compound	space group	system	method	remark	result	measured
CrMn2Ni	P4/mmm	+0.75% uniaxial strain along [100]	DFT-r2SCAN	doubtful	net spin moment 1.35 μ_B/atom	-
Rb2NaInI2Cl2	P2/m	-	HSEsol	-	bulk modulus K 15 GPa	-
Sc3NiCu2	Cmmm	-	AM05	-	near-Fermi-level density of states (DOS, window half-width ≈ 0.2 eV) 0.706 states/eV per atom	-
In4N3P	P3m1	-	DFT-HSE06	doubtful: it includes the strain energy of another functional's geometry	E_form 0.11 eV/atom	-
HfAu2Zn	P4/mmm	-	DFT-PBEsol	-	intrinsic resistivity at 300 K 15.9 μΩ cm	-
RbScC2O6	R-3	-	r2SCAN+D3(BJ)	-	min. optical phonon freq. at Γ (imag. as negative) 86.08 cm⁻¹; orientationally averaged electronic relative permittivity εr,∞ 2.802; n∞ (orientational average) 1.674; optical birefringence (extraordinary minus ordinary) -0.250	-
ordered Al1.5In0.5SiS	C2	-	DFT (LDA)	doubtful	hole eff. mass (directional harmonic avg.) 0.627 m₀	-
InAl3N3As	P3m1	-	DFT-PBEsol	-	volume per atom 14.2 Å3/atom	-
YAuO2	P6_3/mmc	-	M08-SO	-	calculated min. direct gap 5.967 eV	-
HfMoSi2C4	P3m1	+2% biaxial strain in the (0001) plane	SevenNet-l3i5 (machine-learned potential)	-	min. optical phonon freq. at Γ (imag. as negative) 59.59 cm⁻¹	-
PtSiS	Pca2_1	-	PET-MAD-S 1.6 (machine-learned potential)	-	min. optical phonon freq. at Γ (imag. as negative) 113.4 cm⁻¹; κl,avg (300 K) 34.14 W/mK; isotopically pure lattice thermal conductivity κ_pure at 300 K, averaged over x, y and z 35.08 W/mK	-
BeZn2CdSe4	P-42m	-	evGW0@r2SCAN	-	calculated min. direct gap 2.764 eV	-
Sr3OSe2	P-3m1	-	mBEEF	-	E_form -2.37 eV/atom	-
HfRuRhGa	F-43m	-	DFT-HSE06	without LO-TO splitting	highest Γ-point phonon frequency 222 cm⁻¹	-
magnesium metagermanate	C2/m	-	DFT-PBEsol	-	n∞ (orientational average) 1.851	MgGeO3 (phase not stated): refractive index = 1.759 (at 589 nm, greatest principal value)
In2Al2N3As	Cm	-	PET-OMat-S (machine-learned potential)	-	volume per atom 16.0 Å3/atom	-
W2Nb3C5	P-6m2	-	MACE-MPA-0 (machine-learned potential)	without LO-TO splitting	highest Γ-point phonon frequency 589 cm⁻¹	-
NbWMo4	Cmm2	-	DFT-PBEsol	-	bulk modulus K 269 GPa	-
Lu2PtPd	Fm-3m	-	OFR2	-	near-Fermi-level density of states (DOS, window half-width ≈ 0.2 eV) 0.498 states/eV per atom	-
MgCu2GeTe4	I-42m	-	DFT-PBEsol	-	min. optical phonon freq. at Γ (imag. as negative) 42.29 cm⁻¹	-
L12 Pt3Cd	-	constrained to the Pt3Ag lattice	HISS	doubtful	⟨vF⟩ 5.282 10⁵ m/s	-
Sc2Ru2Al	Immm	-	DFT-PBEsol	without LO-TO splitting	highest Γ-point phonon frequency 373 cm⁻¹	-
Ba2CaZnC4O12	Pm	-	SevenNet-l3i5+D3(BJ) (machine-learned potential)	-	min. optical phonon freq. at Γ (imag. as negative) -62.46 cm⁻¹	-
Ag2ZrCl6	R-3	biaxially strained by +2% in the (0001) plane	r2SCAN+rVV10	-	volume per atom 24.7 Å3/atom	-
ordered Ta0.5Nb0.5W3	P4/mmm	-	PET-OMat-S (machine-learned potential)	without LO-TO splitting	highest Γ-point phonon frequency 249 cm⁻¹	-
Fe3Co2Ni	P2/m	-	SCAN+rVV10	-	near-Fermi-level density of states (DOS, window half-width ≈ 0.4 eV) 0.694 states/eV per atom; electron spin polarization in an energy window around EF -63.55 %; maximum local spin moment 2.948 μ_B	-
Sc3Ru2Au	P4/mmm	-	DFT-PBEsol	doubtful	phonon contribution to the basal-plane electrical resistivity at 300 K 9.285 μΩ cm	-
CaHg2Zn2Se5	I-4m2	-	HSE03	-	calculated E_gap 1.20 eV	-
Mg2SeTe	P3m1	at 3 GPa	revPBE0	-	calculated min. direct gap 3.521 eV	-
K2SeS	P63mc	+4.5% biaxial strain in the (0001) plane, other dimensions held	DFT-PBEsol	-	min. optical phonon freq. at Γ (imag. as negative) 34.79 cm⁻¹	-
ordered Ge0.75Sn0.25Te	R-3m	-	DFT-r2SCAN	doubtful: the gap is so narrow that the bands may be crossed or inverted	calculated E_gap 0.09 eV	-
Al2BP2As	I-4m2	-1% axial strain in the [100] direction	PET-OMat-S (machine-learned potential)	-	κl,avg (300 K) 26.20 W/mK; basal-plane (⊥ c) lattice thermal conductivity at T = 300 K 30.72 W/mK; isotopically pure lattice thermal conductivity κ_pure at 300 K, averaged over x, y and z 26.33 W/mK	-